DFT results

According to PBEsol, TaMo2N (C2/m) has an incompressibility of 294 GPa.